crystal, space group, theory, remark, E_f [eV per atom]
Al3GaTeSe2S, Pm, HSE06+D3(BJ), -, -0.71
Sr2AuO2Cl, R-3m, MACE-MPA-0 (machine-learned potential), -, -2.19
tetragonal Ca1 Cs1 H4 K1, "I4mm, No. 107", PBEsol, -, -0.35
In4PAsSb2, R3m, LAK, doubtful: it includes the strain energy of another functional's geometry, -0.33
tetragonal Co1 In2, "I4/mcm, No. 140", vdW-DF-cx, -, 0.00
CaAs2, P21/m, LDA, -, -0.80
Cs2BaMgI2Br4, I4/mmm, PBEsol, -, -1.85
trigonal As1 In6 P2 Sb3, "P3m1, No. 156", PBEsol, -, -0.08